| Compound | System | Theory | Remark | Result |
|---|---|---|---|---|
| Ru (0001), bare | reaction [C6H6N]* + HfCp2Me2 → Me* + [C6H6N]Hf(C5H5)2Me* (HfCp2Me2 = bis(cyclopentadienyl)dimethylhafnium) at a full inhibitor layer of aniline (bound by aniline → C6H6N* + ½ H2; 1.9 per nm²), 1.57 nm² surface unit cell | rev-vdW-DF2//r²SCAN+rVV10 | not checked against measurements; from a constrained structure, not a true saddle | ETS relative to the separated reactants -0.44 eV; ETS − EIS, with the adsorbed state as initial state (IS) 0.28 eV |
| clean TiN(100) | reaction [C4H10O3P]* + Mo(CO)6 → [C4H10O3P]Mo(CO)5* + CO at a full inhibitor layer of butylphosphonic acid (bound by BuPO3H2 → PC4H10O3* + ½ H2; 5.6 per nm²), 1.78 nm² surface unit cell | rev-vdW-DF2//r²SCAN+rVV10 | not checked against measurements; from a constrained structure, not a true saddle | ETS relative to the separated reactants 7.41 eV; ETS − EIS, with the adsorbed state as initial state (IS) 7.64 eV |
| W (110), bare | reaction HfCl4 → HfCl3* + Cl* at a full inhibitor layer of imidazole (bound by imidazole → C3H3N2* + ½ H2; 6.1 per nm²), less one molecule per cell,, 1.48 nm² surface unit cell | r²SCAN+rVV10 | not checked against measurements; an unconfirmed saddle; the inhibitors move aside, over an unknown barrier | ETS relative to the separated reactants -1.30 eV; ETS − EIS, with the adsorbed state as initial state (IS) 0.16 eV; change in transition-state energy due to the inhibitor (inhibited − uninhibited, most favorable site on each) 1.72 eV |
| amorphous HfO2 film surface with an areal OH density of 6.7/nm² | reaction HfCl4 → HfCl3* + Cl* at a full inhibitor layer of 1-hexyne (bound by BuCCH + OH* → C6H9* + H2O; 5.0 per nm²), less one molecule per cell,, 1.19 nm² surface unit cell | rev-vdW-DF2//r²SCAN+rVV10 | not checked against measurements; one patch of a glass that a learned potential made; the top may be a constrained point on the way into the layer | ETS relative to the separated reactants -0.04 eV; change in transition-state energy due to the inhibitor (inhibited − uninhibited, most favorable site on each) 1.72 eV |
| Cu (100), bare | reaction Ru(EtCp)2 → C14H17Ru* + H* (by C-H scission; Ru(EtCp)2 = bis(ethylcyclopentadienyl)ruthenium) at a full inhibitor layer of butanethiol (bound by BuSH → C4H9S* + ½ H2; 5.9 per nm²), 1.01 nm² surface unit cell | r²SCAN+rVV10 | not checked against measurements; a surface atom is drawn up, over an unknown barrier; from a constrained structure, not a true saddle; its electronic state is in doubt | ETS relative to the separated reactants 4.09 eV; change in transition-state energy due to the inhibitor (inhibited − uninhibited, most favorable site on each) 4.22 eV |
| Mo (110), bare | reaction MoO2Br2 → MoO2Br* + Br* at a full inhibitor layer of acetylacetone (enol) (bound by Hacac → C5H7O2* + ½ H2; 3.3 per nm²), 1.54 nm² surface unit cell | rev-vdW-DF2//r²SCAN+rVV10 | not checked against measurements; from a constrained structure, not a true saddle; the inhibitors move aside, over an unknown barrier; the top may be a constrained point on the way into the layer | ETS relative to the separated reactants 1.54 eV |
| methylated a-SiO2 representing SiOCH, with surface densities of 2.8 nm⁻² for Si-CH3 and 1.4 nm⁻² for OH | reaction [C9H17N2]* + Ru(tmm)(CO)3 → [C9H17N2]Ru(tmm)(CO)2* + CO (Ru(tmm)(CO)3 = tricarbonyl(trimethylenemethane)ruthenium) at a full inhibitor layer of 1,3-diisopropylimidazol-2-ylidene (bound by IiPr + H* → C9H17N2*; 0.7 per nm²), 1.45 nm² surface unit cell | HSE06-D3(BJ)//r²SCAN+rVV10 | not checked against measurements; a higher saddle may lie on the way; from a constrained structure, not a true saddle; one patch of a glass that a learned potential made; the slab may have a lower form | ETS relative to the separated reactants 2.10 eV; ETS − EIS, with the adsorbed state as initial state (IS) 2.73 eV |